{"formula": "amorphous InGaZnO4 quenched at 3 K/ps", "case": "O atom (bonded to 1 In and 2 Ga; 2.68 Å from the defect) at an O vacancy holding one H (charge +1; as H on metal; the missing O was bonded to 1 In, 1 Ga and 2 Zn; nearest metals Zn at 1.7 Å, Zn at 1.8 Å, Ga at 2.1 Å, In at 3.0 Å and Zn at 3.2 Å)", "xc": "r2SCAN", "remark": "such values missed their lab check; a learned potential made the glass; includes a lasting rearrangement of the glass", "¹⁷O QCC (C_Q) [MHz]": 3.94, "EFG tensor asymmetry": 0.20}
{"formula": "one additional Cl atom incorporated in an amorphous Ta4N5 matrix", "case": "in one cell, at the most stable site, with nearby atoms Ta 2.38, Ta 2.45, Ta 2.48, N 2.68 Å away, without zero-point energy", "xc": "PBEsol on rescaled r²SCAN geometries", "remark": "not checked against measurements; a most stable site has a host atom moved to another place, and a lower one may have been missed; a learned potential made the glass", "energy of solution per solute atom at the most favorable site with respect to gas-phase Cl2 [eV]": -0.75}
{"formula": "atomic O adsorbed on TiN(111), with a full layer of F in the places of the next N", "case": "areal density of adsorbates: 1.08 nm⁻²", "xc": "r²SCAN+rVV10", "remark": "an idealized termination; a bond of the surface opens", "d_min(O_ads-Ti_surf) [angstrom]": 1.93}
{"formula": "(2×1) phase of H-covered Si(001)", "case": "reaction H(g) + H* → H2(g) (abstraction by a radical) at a surface Si atom, periodic surface cell, 2.36 nm²", "xc": "r²SCAN+rVV10", "remark": "not checked against measurements", "net reaction energy including product desorption, from separated reactants to separated products [eV]": -1.16, "energy of the adsorbed products relative to the separated reactants, before desorption [eV]": -1.19, "energy needed to release the adsorbed product into the gas phase [eV]": 0.02}
{"formula": "non-crystalline SiO2 carrying 4.1 OH per nm² of surface", "case": "surface O atom (bonded to H and Si, and to Si of the adsorbate; 0.5 Å below the adsorbate-free surface's top heavy atom) beside intact adsorbed SiH2, adsorbed at an areal density of 0.69/nm²", "xc": "PBEsol ΔSCF on r²SCAN+rVV10 geometries", "remark": "its lab check passed, but had no case like this; one small patch, and a learned potential made the glass; the surface is metastable, as it has a lower form; at best metastable, as a reacted form is lower", "O 1s XPS binding energy referred to the vacuum level of the surface before adsorption and calibrated to a single measured peak [eV]": 540.21, "XPS chemical shift of O 1s from the substrate component [eV]": 2.05}
{"formula": "fcc Rh(111) with an ordered (1×1) H monolayer", "case": "(1×1) surface cell", "xc": "r2SCAN", "remark": "the layer's order was imposed", "average Rh-H bonding distance, added atoms to substrate atoms [angstrom]": 1.82}
{"formula": "SiO2/Si(110)", "case": "Si atom (bonded to 3 Si at 2.29 to 2.33 Å; 0.0 Å from the defect's centre; 1.1 Å into the Si from the interface) at a Si dangling bond (backed by three Si, a centre of the Pb family) (charge +1; 1.1 Å into the Si from the interface) in a stack", "xc": "HSE06", "remark": "one small model of the interface", "net charge on Si from ground-state IAO population analysis [e]": 0.14}
{"formula": "baddeleyite-type hafnium dioxide", "case": "C_O–Si_Hf center, charge +3, spin 1/2, on the O site with 3 Hf at a mean 2.08 Å, about C1 symmetry, nucleus: O with 1 C at 1.38 Å and 2 Hf at 2.12 to 2.19 Å, 1.38 Å from the atom with the most spin", "xc": "HSE06", "atomic p spin population ρp (PAW sphere) [electrons]": 0.050}
{"formula": "*CHC(O)O → *CC(O)O + *H over Mo(321)", "xc": "RPBE//rev-vdW-DF2", "activation energy from the adsorbed reactant [eV]": 0.45}
{"formula": "SiCl3F adsorbed on Si-terminated NbSi2(10-12)", "xc": "detailed balance with unit sticking on rev-vdW-DF2", "remark": "this method missed its lab check on binding energies", "log₁₀ of the desorption rate coefficient in s⁻¹ at 200 °C": 12.5, "log₁₀ of the desorption rate coefficient in s⁻¹ at 300 °C": 13.1, "log₁₀ of the desorption rate coefficient in s⁻¹ at 400 °C": 13.4}
{"formula": "cobalt disilicide", "sg": "Fm-3m, cubic", "case": "free-standing (111) nanofilm (thickness 1.84 nm), atomic layers: 18, termination: Si on Co (both surfaces), as-cut outer layer spacing: 0.77 Å, adsorbate: H (ordered, top surface), coverage: 8.2 atoms/nm²", "xc": "r2SCAN", "remark": "this method missed its lab check on elements' work functions", "mean work function φ (upper and lower surfaces) [eV]": 4.74}
{"formula": "NiAl", "sg": "Pm-3m", "case": "free-standing 0.41 nm thick (111) film, 5 atomic layers, both faces Al-terminated, 300 K, current along [10-1]", "xc": "PBEsol on rescaled r²SCAN geometries", "remark": "not checked against measurements", "ballistic Landauer conductance per width [G₀/nm]": 4.76, "ballistic conductance per unit cross-sectional area [×10¹⁵ S/m²]": 0.892, "(G_bal/A)/(G_bal/A)_bulk": 0.865, "bulk-normalized conductivity (CRTA, same τ as bulk)": 0.888}
{"formula": "monoclinic (P21/c) HfO2 with Sc on 6.25% of the cation sites and compensating vacancies on 1.56% of the O sites", "case": "stress-free, one quasi-random Hf30Sc2O63 cell", "xc": "LDA", "remark": "not checked against measurements", "theoretical band-gap energy (counting any defect levels) [eV]": 3.58}
{"formula": "a-Si3N4 with 4.3 NH2/nm² and 4.3 NH/nm²", "case": "HfCl4 adsorbed on a full inhibitor layer of dichlorodimethylsilane (bound by SiMe2Cl2 + H* → SiC2H6Cl* + HCl; 2.6 per nm²), less one molecule per cell,, simulation cell cross-section 1.16 nm²", "xc": "optB88-vdW//r²SCAN+rVV10", "remark": "not checked against measurements; one patch of a glass that a learned potential made; the slab has a lower form", "adsorption energy for molecular (undissociated) adsorption, negative if favourable [eV]": -1.63}
{"formula": "amorphous phase of In-Ga-Zn-O with 2:1:1 cation stoichiometry", "case": "Ga atom (bonded to 4 O; 3.68 Å from the defect) at an O vacancy (charge 0; the missing O was bonded to 1 In, 1 Ga and 1 Zn; nearest metals Ga at 1.5 Å, In at 1.7 Å, Zn at 2.0 Å, Ga at 3.1 Å and Zn at 3.5 Å)", "xc": "HSE06 on r²SCAN geometries", "remark": "such values missed their lab check; a learned potential made the glass; the sign means little, as η is near 1", "⁷¹Ga quadrupole coupling constant (C_Q) [MHz]": 16.8}
{"formula": "wurtzite gallium(III) nitride", "case": "V_Ga–V_N center, charge -1, spin 1/2, about C1 symmetry, nucleus: Ga with 4 N at 1.85 to 1.98 Å, 3.87 Å from the atom with the most spin", "xc": "PBEsol on HSE06 geometries", "remark": "the isotropic part lacks core polarization", "⁶⁹Ga isotropic hyperfine coupling [MHz]": -20.5, "b(⁶⁹Ga) (axial hf term, A∥ = a + 2b) [MHz]": 0.08}